the second transition state in the aqueous cleavage of the Si-Ge bond of Si(OH)2F-GeH3 (a cluster model of SiGe) by F⁻ (3 further explicit waters, etchant at 1 mol/L, associative path; at this point: Si-Ge breaks) was studied in B3LYP-D4/C-PCM, where its length of the Si–Ge bond to the leaving group equals 3.156 Å and its imaginary frequency magnitude equals 118 cm⁻¹. Within HSE06 on r2SCAN geometries, an In atom (with a share of the trapped electrons; neighbours O at 2.15, 2.22, 2.25 and 2.49 Å; nearest metal Zn at 2.61 Å; 2.44 Å from the defect) at an O vacancy holding one H (charge -1; as H on metal; the missing O was bonded to 2 In and 2 Zn; nearest metals Zn at 1.8 Å, In at 2.3 Å, In at 2.4 Å, Zn at 2.7 Å and Zn at 3.6 Å) in amorphous oxide of In and Zn in the atomic ratio 1:5 (remark: such values missed their lab check, which had only other elements; a learned potential made the glass; it may ionize in a larger cell; metals trap two of the electrons, and in HSE06 such forms are almost never as stable as charge +1) is found to have a ¹¹⁵In NQCC (C_Q) of -345 MHz and a quadrupolar asymmetry parameter ηQ of 0.62.